Simulation summary

Formula & Symmetry & Case & Theory & Remark & Result \\
\hline
HCO(ads) on CH$_{2}$CHCH$_{2}$-precovered Ru(0001) with a CH$_{2}$CHCH$_{2}$ areal density of 2.9 × 10^14 cm⁻² & - & in-plane cell area 1.02 nm² & rev-vdW-DF2 & an adsorbed state may be short-lived & minimum adsorbate–surface C–Ru distance 2.12 Å; minimum adsorbate–surface O–Ru distance 2.07 Å; d_C–H of the adsorbed species 1.11 Å; d_C–O of the adsorbed species 1.32 Å \\
amorphous In-Ga-Zn-O (In:Ga:Zn = 3:2:1) & - & O atom (neighbours Ga at 1.86 Å (which has 4 O), Ga at 1.94 Å (5 O), Zn at 2.05 Å (5 O), In at 2.36 Å (6 O); 2.26 Å from the defect) at an O vacancy (charge +2; the missing O was bonded to 1 In, 2 Ga and 1 Zn; nearest metals In at 2.3 Å, Ga at 2.3 Å, Ga at 2.4 Å, Zn at 2.9 Å and Ga at 3.0 Å) & HSE06 ΔSCF on r²SCAN geometries & not checked against measurements; a learned potential made the glass; without the cell's charged background, about 0.2 eV higher per unit of positive charge & O 1s XPS binding energy shift vs. the mean over O atoms in the defect-free film 0.61 eV \\
(101) surface of α-cristobalite SiO$_{2}$ with 4.9 Q³ silanols per nm² & - & reaction O-Zr(MeCp)2(OMe)* + H2O → O-Zr(MeCp)2(OH)* + MeOH (co-reactant's ligand exchange; following O-H* + Zr(MeCp)2Me(OMe) → O-Zr(MeCp)2(OMe)* + CH4; the grafted Zr is bonded to one O of the surface), in-plane supercell area of 1.63 nm² & r²SCAN+rVV10 & - & vibrational zero-point contribution to the energy barrier from the adsorbed state -0.08 eV; ZPE contribution to the barrier height measured from the separated reactants 0.02 eV; ΔZPE of adsorption prior to reaction 0.11 eV; ZPE contribution to ΔE$_{rxn}$ (separated products relative to separated reactants) 0.06 eV \\
ferroelectric Pca2_1 Hf$_{0.5}$Zr$_{0.5}$O$_{2}$(001) film sandwiched between O-terminated IrO$_{2}$(100) electrodes under short-circuit conditions & - & 8 cation planes thick, ordered alloy, rutile IrO2 strained to fit the film, abrupt single-domain model, polarization counted from cubic fluorite, with 1/2 N added for each outermost cation at its top interface, polarized away from the top interface & PBEsol with a finer k-mesh on r²SCAN+rVV10 geometries & the same calculation in HSE06 missed its lab check; an electrode reconstructed & Schottky barrier for electrons Φ$_{Bn}$ (P away from the contact) 2.51 eV; Φ$_{n}$ (P pointing toward the interface) 1.24 eV; hole injection barrier at the electrode from which the polarization points away 1.49 eV; hole barrier height for polarization directed toward the interface 2.76 eV \\
bare WC(0001), ending in W & - & ordered monolayer of the thiol C18H38S (R-SH → RS* + ½ H2, R = octadecyl), 4.55 molecules per square nanometre, with 1 in the computational cell & r²SCAN+rVV10 on rev-vdW-DF2 geometries & this kind of calculation missed its lab check; such changes were mostly too negative & change in work function after coating (Δφ) -2.55 eV \\
the aqueous cleavage of the Si-O bond of SiF3-OSi(OH)3 (a cluster model of SiO2) by HF & - & 1 further explicit water, etchant at 1 mol/L, associative path & PBE0-D3(BJ)/SMD//B3LYP-D4 & this method missed its lab check; a structure keeps a stray imaginary mode & ΔG(separated reactants → adduct Int2) at 25 °C 27.8 kJ/mol \\
O + Sn(CH$_{3}$)$_{4}$ → OH + Sn(CH$_{2}$)(CH$_{3}$)$_{3}$ (abstraction, gas phase) & - & - & ωB97X-D3(BJ) & - & Hirshfeld charge q(Sn) in the first product 0.51 e; d(O–H) of the new bond in the second product 0.98 Å; Mayer bond order between the newly bonded O and H atoms in the second product 0.99; Hirshfeld charge of the oxygen atom in the second product -0.17 e \\
bixbyite In$_{2}$O$_{3}$ & - & zinc interstitial (Zn$_\text{i}$), in the q = +2 charge state & PBEsol (partly with r²SCAN force constants) + T-matrix & not checked against measurements; the defect's scattering is probably a little low; a charged defect's resonance can depend on the cell's size & lowest phonon resonance frequency (sharp or broad resonance) in the scattering phase shifts 2.0 THz \\
SiO$_{2}$ on InGaZnO$_{4}$ (both amorphous, model 2) & - & added Cl atom (bonded to 1 Si at 2.12 Å and 1 In at 2.55 Å with an angle of 107°; 0.4 Å into the amorphous SiO2 from the interface) at an O vacancy with added Cl (charge +1; 0.4 Å into the amorphous SiO2 from the interface) in a stack & r²SCAN ΔSCF on HSE06 geometries & atoms' shifts narrowly missed their lab check; one small model of the interface; includes a wider rearrangement of the stack & XPS binding energy of Cl 2p3/2 from the valence-band edge of amorphous InGaZnO$_{4}$, with single-line calibration to experiment 199.14 eV \\
Sn-for-Si substitution at the (011) twin interface in MnP-type NiSi & - & solute concentration at the boundary of 1 atom/0.66 nm² & RPBE & not checked against measurements & Rice-Wang ΔW$_{sep}$ per solute, most favorable free-surface site on either side of the fracture (< 0 embrittling) -1.49 eV \\
indium gallium oxide (amorphous, 2 In per 1 Ga) & - & Ga atom (bonded to 4 O at 1.83 to 1.93 Å), defect-free quenched configuration #6 & LAK on r²SCAN geometries & such values missed their lab check; a learned potential made the glass & ⁷¹Ga quadrupolar coupling constant C_Q 27.5 MHz \\
cubic BAs & F4̄3m, No. 216 & B-site Cu, overall spin moment 2 μB when the defect charge is 0, 1 μB when it is -1 & HISS & the spin is unsure; such values missed their lab check & Franck–Condon relaxation energy in charge state 0 after a vertical transition from charge state -1 0.13 eV; Huang-Rhys parameter for charge state 0, from the relaxed geometry of charge state -1 6.1; effective harmonic phonon energy of the q = 0 potential energy curve in the 0/-1 configuration coordinate diagram 21 meV; Franck–Condon relaxation energy in charge state -1 after a vertical transition from charge state 0 0.13 eV; Huang-Rhys parameter for charge state -1, from the relaxed geometry of charge state 0 6.2; effective harmonic phonon energy of the q = -1 potential energy curve in the 0/-1 configuration coordinate diagram 21 meV \\
monoclinic O$_{2}$Zr & P2$_{1}$/c & cobalt dopant on a zirconium site (CoZr), charge state -1, total spin 2, approximate point group C1 & DD-PBE0 on HSE06 geometries & - & sum of Co atomic spin populations 3.17 electrons; sum of O atomic spin populations 0.81 electrons; sum of Zr atomic spin populations 0.03 electrons \\
the second transition state in the aqueous cleavage of the Si-O bond of Si(OH)3-OSiH3 (a cluster model of SiO2) by acid hydrolysis with H3O⁺ & - & 6 further explicit waters, etchant at 1 mol/L, associative path; at this point: Si-O breaks and 2 H transfers & ωB97M-V/SMD//B3LYP-D4 & - & Si-O WBO (bond to leaving group) 0.36; charge of the central Si in Knizia's intrinsic atomic orbital scheme 1.89 e; IAO-derived partial atomic charge on the O being displaced -0.85 e \\
GaN(10$\bar{1}$0) slab with a single H adsorbed on every top-layer N and a single NH$_{2}$ on every top-layer Ga & - & band of the antisymmetric Si-C stretch of CH3 bonded to Si (mixed with the rock of CH3 bonded to Si; 2 modes per cell) at the reacting site after the step N-H* + SiMe3(NMe2) → N-SiMe3* + HNMe2, in-plane cell area of 1.0 nm² & PBEsol & another conformer than in r2SCAN+rVV10; the product may have lower forms & intensity-weighted mean harmonic frequency 667 cm-1 \\
ClNa & Fm$\bar{3}$m & under (001)[110] shear, all other stress components relaxed & r2SCAN & - & bond distance r_Na–Cl (bond with the largest elongation, shear strain 0%) 2.799 Å; bond distance r_Na–Cl (bond with the largest elongation, shear strain 1.4%) 2.799 Å; bond distance r_Na–Cl (bond with the largest elongation, shear strain 3.5%) 2.801 Å; bond distance r_Na–Cl (bond with the largest elongation, shear strain 7%) 2.807 Å; bond distance r_Na–Cl (bond with the largest elongation, shear strain 10.5%) 2.818 Å; bond distance r_Na–Cl (bond with the largest elongation, shear strain 14%) 2.833 Å \\
amorphous indium germanium oxide (In:Ge = 5:1 in atomic ratio) with interstitial hydrogen & - & mean of the values at the individual sites & HISS & a learned potential made the glass; not checked against measurements; in r2SCAN it would probably ionise first at some sites & lowest barrier for a single H hop between metal atoms, charge state -1 0.88 eV \\
*Hf(NH$_{3}$)I$_{3}$ → *Hf(NH$_{3}$)I$_{2}$ + *I on the Hf/N-terminated HfN(100) facet & - & - & r²SCAN+rVV10//rev-vdW-DF2 & this method puts whole depositions too far uphill & ΔE of reaction with adsorbates at infinite separation -0.01 eV \\
amorphous In-Ga-Zn-O (In:Ga:Zn = 4:1:1) & - & 19 O atoms (those within 4 Å of the defect) at an O vacancy with one H 2.6 Å away (charge -1; as H on metal; the missing O was bonded to 3 In and 1 Zn; the metals nearest to the vacant site are Ga at 1.7 Å, In at 1.7 Å, In at 2.5 Å, In at 2.9 Å and Zn at 3.2 Å) & r2SCAN & not checked against measurements; a learned potential made the glass; metals trap two of the electrons, and in HSE06 such forms are almost never as stable as charge +1; without the cell's charged background, about 0.2 eV higher per unit of positive charge & average initial-state O 1s BE shift vs. the same atoms in the defect-free cell -0.06 eV \\
m-HfO$_{2}$ & - & mercury dopant on a hafnium site (HgHf), charge -1, spin 1/2, about C1 symmetry, nucleus: O with 2 Hf at 2.06 to 2.08 Å and 1 Hg at 2.21 Å, with the most spin & DD-PBE0 on HSE06 geometries & - & ¹⁷O Fermi contact term -49.0 MHz; axial component of the ¹⁷O hyperfine tensor, (A∥ − A$_{iso}$)/2 -59.1 MHz; quadrupolar coupling constant χ of oxygen-17 -7.81 MHz; net unpaired spin inside the atomic Voronoi polyhedron 0.360 electrons \\
near-interface Ga vacancy, Al$_{2}$O$_{3}$ on As-terminated (001) In$_{0.5}$Ga$_{0.5}$As & - & distance 2.4 Å into In$_{0.5}$Ga$_{0.5}$As from interface 2, As-terminated (001) lower face of In$_{0.5}$Ga$_{0.5}$As meeting Al$_{2}$O$_{3}$, site coordinated by 4 As & HSE06 & one site in one model; the defect moves or rebonds away from this site; this method missed its lab check & isotropic As-75 hyperfine coupling constant of the atom with the largest spin density, charge state 0 198.6 MHz \\
perovskite SrZrO3 with 1 Y for Zr and 1 interstitial H in 8 formula units & - & lowest arrangement found, stress-free, space group P1, pseudocubic axes a ≤ b ≤ c & PBEsol & the same calculation in r2SCAN+rVV10 missed its lab check; the cell is polar, so this may be a frozen ferroelectric's response & soft-mode frequency (E ∥ a) 210 cm-1; soft-mode frequency along the b axis 209 cm-1; soft-mode frequency ω$_{s}$ in the c direction 65 cm-1; a-axis soft-mode contribution normalized to the a-axis ionic dielectric constant 0.23; soft-mode dielectric strength normalised to the sum over all polar phonons (E ∥ b) 0.14; Δε$_{soft}$/ε$_{ion}$ along c 0.11 \\
gas-phase reaction Si(CH3)2(N(CH3)2)2 + Si(NH2)(OSiH3)3 → Si(CH3)2(NH2)(N(CH3)2) + Si(OSiH3)3(N(CH3)2) & - & second reactant: a molecular model of an amino group on oxide; surface modeled: silicon oxynitride & transition-state theory with Eckart tunneling on ωB97M-V//ωB97X-D3(BJ) & not checked against measurements; part of the path wasn't followed, so the barrier may be higher & log10 of the bimolecular rate constant in cm³/(molecule·s) at 100 °C (high-pressure limit) -33.7; log10 of the bimolecular rate constant in cm³/(molecule·s) at 200 °C (high-pressure limit) -30.8; log10 of the bimolecular rate constant in cm³/(molecule·s) at 300 °C (high-pressure limit) -28.8; log10 of the bimolecular rate constant in cm³/(molecule·s) at 400 °C (high-pressure limit) -27.4 \\
OZn & - & silver–magnesium complex (AgZn–MgZn), charge 0, spin 1/2, about C1 symmetry, nucleus: Zn with 4 O at 1.96 to 1.99 Å, 3.06 Å from the atom with the most spin & HSE06 & - & ⁶⁷Zn quadrupolar coupling constant C$_{Q}$ 6.92 MHz; electric field gradient asymmetry parameter 0.83; net unpaired spin inside the atomic Voronoi polyhedron 0.003 electrons; spin-up minus spin-down s occupation in the atom's PAW sphere -0.001 electrons; PAW-sphere p spin population of the atom -0.001 electrons; d-orbital spin population in the atom's PAW sphere 0.005 electrons \\
gaseous SbCl3(OH2) & - & name: aquatrichloroantimony & G0W0@ωB97X-D3(BJ)//ωB97X-D3(BJ) & not checked against measurements & binding energy of occupied level 2 counted down from the HOMO, degenerate levels counted once 11.4 eV; binding energy of occupied level 3 counted down from the HOMO, degenerate levels counted once 11.7 eV; binding energy of occupied level 4 counted down from the HOMO, degenerate levels counted once 12.2 eV; binding energy of occupied level 5 counted down from the HOMO, degenerate levels counted once 12.3 eV; binding energy of occupied level 6 counted down from the HOMO, degenerate levels counted once 12.7 eV; binding energy of occupied level 7 counted down from the HOMO, degenerate levels counted once 13.3 eV \\
amorphous Ga-Zn oxide (Ga:Zn = 1:5) & - & Ga atom (bonded to 4 O; 3.16 Å from the defect) at an O vacancy (charge 0; the missing O was bonded to 1 Ga and 3 Zn; nearest metals Zn at 1.6 Å, Ga at 1.6 Å, Zn at 2.4 Å, Zn at 2.4 Å and Ga at 3.2 Å) & r2SCAN & not checked against measurements; a learned potential made the glass; with the core hole its sign may differ & initial-state Ga 1s core-level binding energy shift relative to the Ga average in the defect-free film -0.05 eV; Ga 1s BE shift (initial state only, same atom, defective minus pristine) 0.02 eV \\
amorphous In-Ga-Zn-O (In:Ga:Zn = 3:1:1) & - & O atom (bonded to 1 In and 2 Ga; 2.56 Å from the defect) at interstitial H (charge -1; as a hydroxyl; nearest metals Ga at 2.4 Å, Zn at 2.5 Å, In at 2.6 Å, In at 2.8 Å and In at 2.9 Å) & r2SCAN & not checked against measurements; a learned potential made the glass; it may ionize in a larger cell; metals trap two of the electrons, and in HSE06 such forms are almost never as stable as charge +1; includes a lasting rearrangement of the glass; without the cell's charged background, about 0.2 eV higher per unit of positive charge; with the core hole its sign may differ & initial-state O 1s core-level binding energy shift relative to the O average in the defect-free film 0.49 eV; O 1s BE shift (initial state only, same atom, defective minus pristine) 0.13 eV \\
amorphous In-Ga-Zn-O (In:Ga:Zn = 2:1:3) & - & O atom (neighbours Zn at 2.03 Å (which has 4 O), In at 2.10 Å (5 O), Zn at 2.17 Å (5 O), In at 2.17 Å (6 O); 3.36 Å from the defect) at an O vacancy (charge 0; the missing O was bonded to 2 In and 2 Zn; nearest metals Zn at 1.4 Å, In at 1.8 Å, Zn at 1.9 Å, In at 2.5 Å and In at 3.5 Å) & r²SCAN ΔSCF & not checked against measurements; a learned potential made the glass & O 1s XPS binding energy shift vs. the mean over O atoms in the defect-free film -0.34 eV \\
gaseous Rh(MeCp) & - & name: (methylcyclopentadienyl)rhodium & G0W0@ωB97X-D3(BJ)//ωB97X-D3(BJ) & not checked against measurements & binding energy of occupied level 1 counted down from the HOMO, degenerate levels counted once 6.5 eV; binding energy of occupied level 2 counted down from the HOMO, degenerate levels counted once 7.3 eV; binding energy of occupied level 3 counted down from the HOMO, degenerate levels counted once 7.9 eV; binding energy of occupied level 4 counted down from the HOMO, degenerate levels counted once 8.2 eV; binding energy of occupied level 5 counted down from the HOMO, degenerate levels counted once 8.5 eV; binding energy of occupied level 6 counted down from the HOMO, degenerate levels counted once 8.8 eV \\
ferroelectric orthorhombic (Pca2_1) Hf$_{0.5}$Zr$_{0.5}$O$_{2}$(111) sandwiched between short-circuited Rh(111) electrodes & - & 6 cation planes thick, ordered alloy, fcc Rh strained to fit the film, abrupt single-domain model, polarization counted from cubic fluorite, with 1/2 H added for each outermost cation at its top interface, polarized away from the top interface & LDA on r²SCAN+rVV10 geometries & not checked against measurements & out-of-plane electric field in the film (negative when opposite to the polarization) 0.1 MV/cm \\
a Ge dangling bond (backed by two Si and one Ge) near the interface of SiO2 on relaxed Si0.5Ge0.5(001) & - & 1.4 Å into the Si0.5Ge0.5 from interface 1, total charge 0, reaction: Ge-Cl + H2O → Ge-OH + HCl & RPBE & one path at one site in one model; an end point may not be fully relaxed; not checked against measurements & IS energy vs. isolated neutral passivated site + H$_{2}$O(g) 0.81 eV; final-state energy minus the summed energies of the separate neutral passivated site and gas-phase H$_{2}$O molecule 1.59 eV \\
•Si≡O3 defect near the SiO$_{2}$/Si(110) interface & - & 4.3 Å into the amorphous SiO2 from interface 2, total charge 0, reaction: Si-H + H′2 → Si-H′ + HH′ & HSE06 & one path at one site in one model; this method missed its lab check & E$_{FS}$ − E$_{IS}$ -0.10 eV \\